DFT results

transition-state theory on r2SCAN+rVV10 (no better than guessing on published processes) gives the initial uptake of bis(cyclopentadienyl)dimethylhafnium after the inhibitor butanal (100 Pa; a full layer wherever it stays) on clean W(110) vs. amorphous SiO2 with 4.1 OH/nm² (10 Pa precursor partial pressure) (remark: this method missed its lab check on sticking probabilities; first steps on ideal surfaces, not a film's selectivity; one patch of a glass that a learned potential made; the slab has a lower form; this approach missed its lab check on selectivity; uptake on W(110) is rough) a log10 of the uptake rate on W(110) over that on SiO2 (150 °C) of -4.1, a log10 of the uptake rate on W(110) over that on SiO2 (250 °C) of -4.4 and a log10 of the uptake rate on W(110) over that on SiO2 (350 °C) of -4.3.